DFT results

At the PET-OMat-S (machine-learned potential) level, Cs₂KNb₃O₉ in P3m1, No. 156 (remark: doubtful: the cell and its end members may not have kept one structure) shows an excess enthalpy over a mechanical mixture of R3m KNbO₃ and R3m CsNbO₃ of 15.42 meV atom⁻¹. According to HSE06+D3(BJ), Hg3Sb2AsP3 in P31m (remark: doubtful: it relaxed to a cell whose proportions differ from the given one's by over 8%) has a cell volume per atom of 25 Å³ per atom. According to DFT (PBEsol), Ga₃AlAs₂Sb₂ in Cmm2, No. 35 has a bulk modulus K of 59 GPa. According to MACE-MPA-0 (machine-learned potential), PtTeO₄ in I4̄, No. 82 has a single-crystal elastic constant C44 of 9.05 GPa, a ν_VRH of 0.304, a longitudinal wave velocity of the polycrystalline aggregate of 2.863 km/s, a transverse elastic wave velocity in the polycrystal of 1.519 km/s and a Debye temperature ΘD from the average sound velocity of 199.3 K. At the DFT (r2SCAN) level, Rb5AgO2Te in P4/mmm shows a maximum zone-centre vibrational frequency of the computational cell of 521.5 cm-1. According to DFT (r2SCAN), Na₂CaGeCl₆ in R3, No. 146 (-2.25% (0001) biaxial strain, out-of-plane dimension fixed) has a theoretical Eg (direct) of 4.463 eV. At the rev-vdW-DF2 level, tetragonal yttrium disilicide shows a N(E) within ~0.2 eV of EF of 0.382 states/eV per atom. According to SCAN, CaIn₂Si₂ in P3̄m1, No. 164 has a heat of formation of -0.2 eV per atom. At the DFT (LDA) level, B1 cadmium oxide (uniaxial strain ∥ [001]: -2.4%) shows a lowest optical phonon frequency at Γ (imaginary shown as negative) of 262.6 cm-1. According to DFT (PBEsol), Li₃BrICl in Cc, No. 9 ((100) in-plane biaxial strain of +1.5%) (remark: without LO-TO splitting) has a highest-frequency Γ mode without LO–TO splitting of 362 cm-1. At the DFT (LDA) level, ZrZn₃ in Pm3̄m, No. 221 (remark: doubtful: it includes the strain energy of another functional's geometry) shows a heat of formation of -0.3 eV per atom. At the hybrid DFT (HSE06) level, TiWNbC₃ in P3m1, No. 156 shows a N(E) within ~0.2 eV of EF of 0.270 states/eV per atom, a polycrystalline shear modulus in the Voigt-Reuss-Hill approximation of 228.8 GPa, a modulus of elasticity (Hill average) of 559.4 GPa, a single-crystal elastic constant C11 of 637.0 GPa, a single-crystal elastic constant C12 of 168.4 GPa and a single-crystal elastic constant C13 of 204.4 GPa.